Computed values

compound	space group	system	method	average volume per atom [Å³ per atom]
As2 Cd1 La1 Li1	P3m1	-0.75% biaxial strain in the (0001) plane	DFT (PBEsol)	23
Al5 Co1 Ni4	P4/mmm	-	SevenNet-0 (machine-learned potential)	12